First-principles data

compound & symmetry & system & theory & remark & result \\
\hline
tungsten molybdenum rhenium telluride W$_2$MoReTe$_8$ & Pm, monoclinic & (001)-plane biaxial strain: -0.8% & PBE+D3(BJ) & - & calculated E$_g$ 0.00 eV \\
Pb2HfNbO6 & P4mm & at a pressure of 9 GPa & r2SCAN & doubtful: it includes the strain energy of another functional's geometry & enthalpy difference with respect to the P4/mmm structure 9.92 meV per atom \\